First-principles data

[optB88-vdW//rev-vdW-DF2] the reaction cyclo[C(C(C)(CH2))CCC(CH3)(O)CHCH]* → cyclo[C(C(C)(CH))CCC(CH3)(O)CHCH]* + H* on Ru(10-11) (remark: the same calculation in rev-vdW-DF2 missed its lab check): activation barrier from the adsorbed reactant = 0.87 eV
[rev-vdW-DF2] reaction MoCp(CO)2* → MoCp(CO)* + CO* on Mo(110) (remark: this method missed its lab check): activation barrier from the adsorbed reactant = 0.92 eV